First-principles data

| Formula | Symmetry | System | Functional | Result |
|---|---|---|---|---|
| thortveitite-type Sc2Si2O7 | - | - | GGA-PBE | hole effective mass (harmonic mean over directions) 3.247 m_0 |
| CuPt-ordered InGaSb2 | R3m | - | WC | formation enthalpy -0.08 eV atom⁻¹ |
| HfZr2Ti2N5 | I4/mmm | +2.4% equibiaxial strain in (110) | GGA-PBE | D(E) averaged from about 0.2 eV below to about 0.2 eV above E_F 0.425 states/eV per atom; total energy per atom referenced to zero strain 21.38 meV/atom; average in-plane normal stress (+ tensile, − compressive) 12.18 GPa |
| Zn2STe | P3m1 | P3m1-type order, 12% pairs of dissimilar atoms | GGA-PBE | mean atomic volume 24.6 Å³ per atom |
| HfZrO4 | Cmmm | - | GGA-PBEsol | formation enthalpy -3.49 eV atom⁻¹ |
| Si5Ge4Sn | R3m | - | r2SCAN meta-GGA | D(E) averaged from about 0.2 eV below to about 0.2 eV above E_F 0.067 states/eV per atom |
| Sc5AlN6 | Cm | - | GGA-PBEsol | bulk modulus B 174 GPa |
| Ba3HfSn2O9 | Cmmm | - | GGA-PBE | mean atomic volume 14.6 Å³ per atom |
| Co3Pd | Imm2 | - | r2SCAN meta-GGA | D(E) averaged from about 0.2 eV below to about 0.2 eV above E_F 0.805 states/eV per atom; average electron speed at the Fermi level 3.644 10⁵ m/s; spin polarisation of the electronic states near the Fermi level -69.04 %; max. atomic spin moment m_s 1.927 Bohr magnetons |
| Pt3NiSi4 | Pmc2_1 | +0.75% equibiaxial strain in (001) | SevenNet-l3i5 (machine-learned potential) | total energy per atom referenced to zero strain 1.010 meV/atom; average in-plane normal stress (+ tensile, − compressive) 1.479 GPa |
| YInAlGaO6 | R3 | +1% equibiaxial strain in (0001) | PET-OMat-S (machine-learned potential) | total energy per atom referenced to zero strain 2.731 meV/atom; average in-plane normal stress (+ tensile, − compressive) 3.870 GPa |
| V2NbN3 | P-6 | +0.75% equibiaxial strain in (0001) | rSCAN | mean atomic volume 10.2 Å³ per atom |